First-principles data

4H-SiC (P63mc), interstitial Ru
functional: r2SCAN
nearest-neighbor Ru-Si distance (charge state +2): 2.15 Å
nearest-neighbor Ru-Si distance (charge state +1): 2.16 Å
nearest-neighbor Ru-C distance (charge state 0): 1.88 Å
nearest-neighbor Ru-C distance (charge state -1): 2.00 Å
nearest-neighbor Ru-C distance (charge state -2): 2.10 Å

ordered Ge0.25Si0.75 (P-4m2), Ru interstitial, an ordered alloy
functional: DD-RSH-CAM
nearest-neighbor Ru-Si distance (charge state +1): 2.43 Å
nearest-neighbor Ru-Si distance (charge state 0): 2.44 Å

diamond cubic Si (Fd-3m), interstitial Ru
functional: HSE06
nearest-neighbor Ru-Si distance (charge state +1): 2.41 Å
nearest-neighbor Ru-Si distance (charge state -1): 2.41 Å